Simulation summary

Q: What does scalar-relativistic r2SCAN give for a pair of neutral Ni and Ag atoms in vacuum (lowest electronic state found)?
A: The energy separation of the two lowest-lying electronic configurations found at an internuclear distance of 1.4 Å is 0.63 eV, the energy separation of the two lowest-lying electronic configurations found at an internuclear distance of 1.5 Å is 0.45 eV, the energy separation of the two lowest-lying electronic configurations found at an internuclear distance of 1.6 Å is 0.33 eV, the energy separation of the two lowest-lying electronic configurations found at an internuclear distance of 1.8 Å is 0.15 eV, the energy separation of the two lowest-lying electronic configurations found at an internuclear distance of 2 Å is 0.04 eV and the energy separation of the two lowest-lying electronic configurations found at an internuclear distance of 2.2 Å is 0.13 eV.

Q: What does scalar-relativistic r2SCAN give for a pair of neutral K and Xe atoms in vacuum (lowest electronic state found)?
A: The energy separation of the two lowest-lying electronic configurations found at an internuclear distance of 1.4 Å is 0.17 eV and the energy separation of the two lowest-lying electronic configurations found at an internuclear distance of 1.5 Å is 0.69 eV.

Q: What does scalar-relativistic r2SCAN give for a pair of neutral Nb and Ir atoms in vacuum (lowest electronic state found)?
A: The energy separation of the two lowest-lying electronic configurations found at an internuclear distance of 1.4 Å is 0.27 eV, the energy separation of the two lowest-lying electronic configurations found at an internuclear distance of 1.5 Å is 0.29 eV, the energy separation of the two lowest-lying electronic configurations found at an internuclear distance of 1.6 Å is 0.30 eV, the energy separation of the two lowest-lying electronic configurations found at an internuclear distance of 1.8 Å is 0.29 eV and the energy separation of the two lowest-lying electronic configurations found at an internuclear distance of 2 Å is 0.27 eV.

Task: estimate the scalar-relativistic r2SCAN result for an isolated pair of neutral Kr and Ta atoms (lowest electronic state found).
Answer: energy separation of the two lowest-lying electronic configurations found at an internuclear distance of 0.9 Å 0.94 eV, energy separation of the two lowest-lying electronic configurations found at an internuclear distance of 1 Å 0.07 eV, energy separation of the two lowest-lying electronic configurations found at an internuclear distance of 1.2 Å 0.98 eV, energy separation of the two lowest-lying electronic configurations found at an internuclear distance of 1.3 Å 0.35 eV, energy separation of the two lowest-lying electronic configurations found at an internuclear distance of 1.4 Å 0.16 eV and energy separation of the two lowest-lying electronic configurations found at an internuclear distance of 1.5 Å 0.56 eV